Simulation summary

When HfO2 in the polar orthorhombic Pca2_1 structure with S substituted on 6.25% of the anion sites (polar–spacer layer exchange pathway, uniform ferroelectric switching in a Hf32O60S4 supercell at zero stress) is calculated with PBEsol (remark: the same calculation in r2SCAN+rVV10 missed its lab check; real films switch at far lower fields), the intrinsic coercive field from the path's steepest slope (forward) is 14.9 MV/cm and the intrinsic coercive field from the path's steepest slope (backward) is 15.1 MV/cm. When one sulfur atom introduced into the amorphous Ti35Si22N43 structure (one cell, TS of the lowest-barrier percolation pathway, neighbors N–1.95 Å, Ti–2.35/2.46/2.48/2.50/2.93 Å, ZPE neglected) is calculated with PBEsol on rescaled r²SCAN geometries (remark: not checked against measurements; the glass itself settled at a saddle, which makes this unsure; for H in metallic glasses such barriers are mostly above the measured ones; a learned potential made the glass), the activation energy of permeation (per atom, from triplet S2 gas) is 0.31 eV.